Computed values

* Al2Ga2BP5 in R3m, No. 160, -1.5% uniaxial strain along [11-20]: DFT (PBE) average electron effective mass 0.23 m_e
* gold copper iodide (AuCuI2) in R3m, No. 160, at 1.5 GPa: DFT (PBE) a 4.364 angstrom, unit-cell edge length c 21.91 angstrom, D_calc 7.089 g/cm3, average nearest-neighbor distance 2.632 angstrom, average I-site bond length (first coordination sphere) 2.644 angstrom
* titanium hafnium carbide (TiHfC2) in P6_3mc, No. 186: r2SCAN meta-GGA theoretical direct band gap 0.764 eV
* hafnium niobium oxide (Hf3NbO8) in Amm2, No. 38: PET-OMat-S (machine-learned potential) lowest zone-center optical phonon frequency (negative if imaginary) 83.04 cm^-1
* ScZnAlO4 in R3m: DFT-LDA a 3.189 angstrom, unit-cell edge length c 25.04 angstrom, D_calc 4.549 g/cm3, average nearest-neighbor distance 1.908 angstrom
* cubic cesium lead tribromide in Pm-3m, No. 221, -1.6% uniaxial strain along [111]: DFT (PBE) (remark: doubtful: the result may have an error that comes from the set-up or the analysis) average electron effective mass 0.23 m_e
* Nb6SiC2N3 in Amm2, No. 38, +0.8% uniaxial strain along [001]: r2SCAN meta-GGA density of electronic states g(E) within roughly 0.4 eV on either side of the Fermi level 0.484 states/eV per atom, E(ε) − E(0) 0.533 meV/atom, uniaxial stress (+ tensile, − compressive) 2.105 GPa
* Ni-Cu-Al compound NiCu2Al2 in R3m, No. 160, on the lattice of AgCu2Al2: DFT (PBEsol) average nearest-neighbor distance 2.595 angstrom, average nearest-neighbor distance at the 12-coordinate Ni site 2.665 angstrom
* HfAl2CN2 in I4/mmm, No. 139: DFT (PBEsol) density of electronic states g(E) within roughly 0.2 eV on either side of the Fermi level 0.028 states/eV per atom
* tantalum tungsten vanadium carbide (Ta4WVC6) in P3m1, No. 156, on the lattice of Ta4WZrC6: DFT (PBE) average nearest-neighbor distance 2.234 angstrom, average nearest-neighbor distance at the 6-coordinate V site 2.203 angstrom
* zirconium titanium oxide (Zr2TiO6) in I4/mmm, No. 139: WC theoretical energy band gap 1.45 eV
* cobalt palladium silicide (Co3PdSi4) in R3, No. 146: PET-OMat-S (machine-learned potential) (remark: without LO-TO splitting) highest-frequency Γ mode without LO–TO splitting 394 cm^-1